compound, space group, functional, remark, result
ordered Sc₀.₇₅Al₀.₂₅N, "P-43m, no. 215", LDA, -, hole mass (harmonic mean over directions) 1.950 m_e
SrCaTiSnO₆, "Pmmm, no. 47", rSCAN, doubtful, hole mass (harmonic mean over directions) 1.162 m_e
InGa4P5, R3m, PBEsol, -, hole mass (harmonic mean over directions) 0.250 m_e
Al₅InP₄As₂, "Cm, no. 8", PBE, -, hole mass (harmonic mean over directions) 0.347 m_e; energy of mixing from In3P2As and Al3P2As in the Cm structure 16.42 meV/atom